Computed values

When a Cl atom (bonded to 2 Cu of the surface) of the adsorbed product of the step SiH2Cl2 → SiH2Cl* + Cl* on adsorbate-free Cu (110) facet (adsorbed at a surface density of 0.93 × 10¹⁴ per cm²) is calculated with PBEsol ΔSCF on r2SCAN+rVV10 geometries (remark: not checked against measurements; the product may have lower forms), the Cl 2p3/2 binding energy shift relative to Cl bonded to Si in gas-phase SiH2Cl2 (work function of the adsorbate-free surface added) is -3.81 eV.
When a Cl atom (bonded to Al) of intact adsorbed AlCl3 on bare anatase TiO2(101) (coverage 0.86 per nm²) is calculated with HSE06 ΔSCF on r2SCAN+rVV10 geometries (remark: not checked against measurements), the Cl 2p3/2 binding energy shift relative to Cl bonded to Al in gas-phase AlCl3 is -2.16 eV.
When a Cl atom (in Cl3Zr; bonded to Zr, and to In of the surface; one of 2 alike) of reacted ZrCl4 (split into Cl3Zr (on In and O) and Cl (on In)) on clean In2O3(111) (bixbyite, space group Ia-3) (adsorbed at a surface density of 0.56 × 10¹⁴ per cm²) is calculated with PBEsol ΔSCF on r2SCAN+rVV10 geometries (remark: not checked against measurements; other products may be lower), the Cl 2p3/2 binding energy shift relative to Cl bonded to Zr in gas-phase ZrCl4 is -2.21 eV.
We ran HSE06 ΔSCF on r2SCAN+rVV10 geometries on a Cl atom (in Cl3H2NTa; bonded to Ta; accepting an H bond from O; one of 3 alike) of the adsorbed product of the step O-TaCl4* + NH3 → O-TaCl3(NH2)* + HCl (earlier: TaCl5 binds at O-H and loses Cl as HCl) on α-cristobalite SiO2(101) with 4.9 single silanols per nm² (coverage 0.61 per nm²) (remark: not checked against measurements; the product may have lower forms) and found that its Cl 2p3/2 core-level shift vs. the mean of the 5 Cl atoms bonded to Ta in gas-phase TaCl5 is -1.37 eV.
We ran r2SCAN ΔSCF on r2SCAN+rVV10 geometries on a Cl atom (in Cl4W; bonded to W, and to 2 Ru of the surface; Cl-W 2.57 Å, Cl-surface Ru 2.51 to 2.62 Å) of reacted WCl6 (split into Cl4W (on O and Ru) and 2 × Cl (on Ru)) on Ru(0001) surface with a 1/4 ML p(2×2) oxygen adlayer in hcp hollow sites (adsorbed at a surface density of 0.99 × 10¹⁴ per cm²) (remark: not checked against measurements; other products may be lower) and found that its Cl 2p3/2 binding energy shift relative to Cl bonded to W in gas-phase WCl6 (work function of the adsorbate-free surface added) is -1.56 eV, its Cl 2p3/2 BE shift, initial-state part (adsorbate-free surface WF added, reference: Cl bonded to W in gas-phase WCl6) is 0.72 eV and its Cl 2p3/2 BE shift due to final-state effects, referenced to Cl bound to W in WCl6 vapor (WF of the adsorbate-free surface added to the BE) is -2.28 eV.
We ran RPBE ΔSCF on r2SCAN+rVV10 geometries on a Cl atom (in Cl4W; bonded to W, and to Mo of the surface) of reacted WCl5 (split into Cl4W (on Mo and O) and Cl (on Mo)) on Mo(110) with half a monolayer of O adsorbed at three-fold hollows in a (2×1) pattern (adsorbed at a surface density of 0.89 × 10¹⁴ per cm²) (remark: not checked against measurements; other products may be lower) and found that its Cl 2p3/2 binding energy shift relative to Cl bonded to H in gas-phase HCl (work function of the adsorbate-free surface added) is -3.59 eV.
We ran r2SCAN ΔSCF on r2SCAN+rVV10 geometries on a Cl atom (in Cl2OW; bonded to W) of reacted WOCl4 (split into Cl2OW (on Rh) and 2 × Cl (on Rh)) on adsorbate-free Rh (111) facet (adsorbed at a surface density of 1.01 × 10¹⁴ per cm²) (remark: not checked against measurements; other products may be lower) and found that its Cl 2p3/2 binding energy shift relative to Cl bonded to W in gas-phase WOCl4 (work function of the adsorbate-free surface added) is -2.20 eV, its Cl 2p3/2 BE shift, initial-state part (adsorbate-free surface WF added, reference: Cl bonded to W in gas-phase WOCl4) is -0.10 eV and its Cl 2p3/2 BE shift due to final-state effects, referenced to Cl bound to W in WOCl4 vapor (WF of the adsorbate-free surface added to the BE) is -2.10 eV.
We ran r2SCAN ΔSCF on r2SCAN+rVV10 geometries on a Cl atom (in Cl3Ti; bonded to Ti) of the adsorbed product of the step O-H* + TiCl4 → O-TiCl3* + HCl on bixbyite-phase Y2O3(111) after hydroxylation, with 3.1 OH/nm² in bridging positions (adsorbed at a surface density of 0.52 × 10¹⁴ per cm²) (remark: not checked against measurements; the product may have lower forms) and found that its Cl 2p3/2 binding energy shift relative to Cl bonded to Ti in gas-phase TiCl4 is -4.08 eV, its initial-state component of the Cl 2p3/2 binding energy shift with respect to Cl bound to Ti in gaseous TiCl4 is -3.26 eV and its screening contribution to the Cl 2p3/2 binding energy shift with respect to Cl bound to Ti in gaseous TiCl4 is -0.82 eV.
We ran r2SCAN ΔSCF on r2SCAN+rVV10 geometries on a Cl atom (bonded to Si of the surface) of reacted ClF3 (split into Cl (on Si) and 3 × F (on Si)) on chlorine-passivated Si0.5Ge0.5(100)-2×1 surface (one Cl on each dimer atom) (adsorbed at a surface density of 0.82 × 10¹⁴ per cm²) (remark: not checked against measurements; one random arrangement of the alloy; other products may be lower) and found that its Cl 2p3/2 CLS relative to Cl coordinated to 3 F in an isolated ClF3 molecule is -7.40 eV, its initial-state term of ΔEB(Cl 2p3/2) relative to Cl attached to 3 F in ClF3 gas is -5.10 eV and its electronic relaxation part of the chlorine 2p3/2 XPS shift, referenced to Cl attached to 3 F in ClF3 vapour is -2.30 eV.
When a Cl atom (in ClSi; bonded to Si) of reacted SiCl2 (split into ClSi (on W) and Cl (on W)) on adsorbate-free W (110) facet (adsorbed at a surface density of 0.88 × 10¹⁴ per cm²) is calculated with r2SCAN ΔSCF on r2SCAN+rVV10 geometries (remark: not checked against measurements; other products may be lower), the Cl 2p3/2 binding energy shift relative to Cl bonded to Si in gas-phase SiCl2 (work function of the adsorbate-free surface added) is -2.27 eV, the Cl 2p3/2 BE shift, initial-state part (adsorbate-free surface WF added, reference: Cl bonded to Si in gas-phase SiCl2) is 0.05 eV and the Cl 2p3/2 BE shift due to final-state effects, referenced to Cl bound to Si in SiCl2 vapor (WF of the adsorbate-free surface added to the BE) is -2.32 eV.
We ran HSE06 ΔSCF on r2SCAN+rVV10 geometries on a Cl atom (bonded to 2 Ga of the surface) of the adsorbed product of the step TiCl4 → TiCl3* + Cl* on beta-Ga2O3 (010) (clean surface) (adsorbed at a surface density of 0.73 × 10¹⁴ per cm²) (remark: not checked against measurements; the surface is metastable, as it has a lower form; the product may have lower forms) and found that its Cl 2p3/2 binding energy shift relative to Cl bonded to Ti in gas-phase TiCl4 is -0.67 eV.
When a Cl atom (bonded to Mo) of intact adsorbed MoO2Cl2 on hydroxylated monoclinic HfO2(-111), with 2.3 terminal OH, 2.3 bridging OH and 2.3 H2O per nm² (coverage 0.76 per nm²) is calculated with PBEsol ΔSCF on r2SCAN+rVV10 geometries (remark: not checked against measurements; a bond of the surface opens), the Cl 2p3/2 binding energy shift relative to Cl bonded to Mo in gas-phase MoO2Cl2 is -2.80 eV.
We ran all-electron r2SCAN ΔSCF on r2SCAN+rVV10 geometries on a Cl atom (bonded to Zn; one of 2 alike) of gaseous zinc dichloride (ZnCl2) (free molecule) (remark: its lab check passed, but lacked some of these elements) and found that its Cl 2p3/2 binding energy shift relative to Cl bonded to H in gas-phase HCl is -1.31 eV.
When a Cl atom (in Cl4Si2; bonded to Si; one of 4 alike) of the adsorbed product of the step O-H* + O-Si(SiCl3)Cl2* → (O)2Si(SiCl3)Cl* + HCl (earlier: Si2Cl6 binds at O-H and loses Cl as HCl; SiCl3 = trichlorosilyl) on Si(100)-(2×1) with one OH and one H coadsorbed on each dimer in a non-alternating arrangement along the row (adsorbed at a surface density of 0.85 × 10¹⁴ per cm²) is calculated with HSE06 ΔSCF on r2SCAN+rVV10 geometries (remark: not checked against measurements; the surface is metastable, as it has a lower form; the product may have lower forms), the Cl 2p3/2 binding energy shift relative to Cl bonded to Si in gas-phase Si2Cl6 is -1.62 eV.
When a Cl atom (in CH2AlCl; bonded to Al) of reacted AlMe2Cl (split into CH2AlCl (on C), CH3 (on C) and H (on C)) on bare diamond(100) with an (2×1) reconstruction of symmetric dimers (adsorbed at a surface density of 0.99 × 10¹⁴ per cm²) is calculated with r2SCAN ΔSCF on r2SCAN+rVV10 geometries (remark: not checked against measurements; other products may be lower), the Cl 2p3/2 chemical shift referenced to Cl bonded to Al in gas-phase DMAC (dimethylaluminum chloride) is -0.09 eV, the initial-state part of the Cl 2p3/2 shift (relative to Cl bonded to Al in gaseous AlMe2Cl) is 1.26 eV and the final-state (screening) part of the Cl 2p3/2 shift (relative to Cl bonded to Al in gaseous AlMe2Cl) is -1.35 eV.
We ran PBEsol ΔSCF on r2SCAN+rVV10 geometries on a Cl atom (in ClSn; bonded to Sn, and to Ta of the surface) of reacted SnCl4 (split into Cl2Sn (on Ta) and 2 × Cl (on Ta)) on uncovered, distorted (100) face of TaN in its cubic phase (adsorbed at a surface density of 0.65 × 10¹⁴ per cm²) (remark: not checked against measurements; the thin slab distorts; the surface is metastable, as it has a lower form; the slab is probably too thin, so it may be 0.4 eV off; other products may be lower) and found that its Cl 2p3/2 binding energy shift relative to Cl bonded to Sn in gas-phase SnCl4 (work function of the adsorbate-free surface added) is -3.93 eV.
We ran PBEsol ΔSCF on r2SCAN+rVV10 geometries on a Cl atom (in Cl3Ti; bonded to Ti, and to Al of the surface; Cl-Ti 2.49 Å, Cl-surface Al 2.27 Å) of the adsorbed product of the step TiCl4 → TiCl3* + Cl* on bare, unpassivated (10-10) AlN (adsorbed at a surface density of 1.08 × 10¹⁴ per cm²) (remark: not checked against measurements; the product may have lower forms) and found that its Cl 2p3/2 binding energy shift relative to Cl bonded to Ti in gas-phase TiCl4 is -1.12 eV.
When a Cl atom (bonded to Sn; accepting 2 H bonds from O; one of 2 alike) of intact adsorbed SnCl2 on hydroxylated α-Al2O3(0001) (15.3 bridging OH/nm²) (adsorbed at a surface density of 0.73 × 10¹⁴ per cm²) is calculated with PBEsol ΔSCF on r2SCAN+rVV10 geometries (remark: not checked against measurements), the Cl 2p3/2 binding energy shift relative to Cl bonded to Sn in gas-phase SnCl2 is -2.95 eV.
We ran RPBE ΔSCF on r2SCAN+rVV10 geometries on a Cl atom (bonded to W) of intact adsorbed WCl5 on adsorbate-free Co (0001) facet (adsorbed at a surface density of 1.19 × 10¹⁴ per cm²) (remark: not checked against measurements; a charge-transfer final state, so the main line may lie higher) and found that its Cl 2p3/2 binding energy shift relative to Cl bonded to H in gas-phase HCl (work function of the adsorbate-free surface added) is -4.77 eV.
When a Cl atom (in Cl4Si2; bonded to Si; one of 3 alike) of reacted Si2Cl6 (split into Cl4Si2 (on Cu and O) and 2 × Cl (on Cu)) on bare, unpassivated (111) Cu2O (adsorbed at a surface density of 0.81 × 10¹⁴ per cm²) is calculated with r2SCAN ΔSCF on r2SCAN+rVV10 geometries (remark: not checked against measurements; another termination may be more stable; the surface is metastable, as it has a lower form; other products may be lower), the Cl 2p3/2 binding energy shift relative to Cl bonded to Si in gas-phase Si2Cl6 is -1.62 eV, the initial-state component of the Cl 2p3/2 binding energy shift with respect to Cl bound to Si in gaseous Si2Cl6 is -0.31 eV and the screening contribution to the Cl 2p3/2 binding energy shift with respect to Cl bound to Si in gaseous Si2Cl6 is -1.31 eV.
We ran HSE06 ΔSCF on r2SCAN+rVV10 geometries on a Cl atom (in CH3Cl2Si; bonded to Si, and to Zr of the surface; one of 2 alike) of reacted SiMeCl3 (split into CH3Cl2Si (on O and Zr) and Cl (on Zr)) on pristine monoclinic ZrO2(-111) (adsorbed at a surface density of 0.75 × 10¹⁴ per cm²) (remark: not checked against measurements; other products may be lower) and found that its core-level Cl 2p3/2 binding-energy shift (relative to Cl bonded to Si in gaseous SiMeCl3) is -0.87 eV.
When a Cl atom (bonded to Ge of the surface; one of 2 alike) of the adsorbed product of the step MoO2Cl* → MoO2* + Cl* (earlier: MoO2Cl2 dissociates at its bond to Cl) on bare Ge(100), with buckled dimers (p(2×2)) (coverage 0.78 per nm²) is calculated with r2SCAN ΔSCF on r2SCAN+rVV10 geometries (remark: not checked against measurements; the product may have lower forms), the Cl 2p3/2 binding energy shift relative to Cl bonded to Mo in gas-phase MoO2Cl2 is -3.47 eV, the initial-state component of the Cl 2p3/2 binding energy shift with respect to Cl bound to Mo in gaseous MoO2Cl2 is -1.50 eV and the screening contribution to the Cl 2p3/2 binding energy shift with respect to Cl bound to Mo in gaseous MoO2Cl2 is -1.97 eV.
When a Cl atom (in ClF, which has no bond to the surface; bonded to F; accepting 2 H bonds from N) of reacted ClF3 (split into ClF2 (on Ti) and F (on Ti)) on TiN(111), with a full layer of NH in the places of the next N (coverage 1.08 per nm²) is calculated with RPBE ΔSCF on r2SCAN+rVV10 geometries (remark: not checked against measurements; an idealized termination; other products may be lower; a charge-transfer final state, so the main line may lie higher), the work-function-corrected Cl 2p3/2 binding energy shift vs. Cl with 3 bonded F neighbours in ClF3 vapour (Φ of the adsorbate-free surface added) is -11.19 eV.
When a Cl atom (bonded to Si) of gaseous chlorotrimethylsilane (SiMe3Cl) (free molecule) is calculated with CCSD(T) with a fixed core hole on r2SCAN+rVV10 geometries, the Cl 2p3/2 binding energy shift relative to Cl bonded to H in gas-phase HCl is -1.95 eV.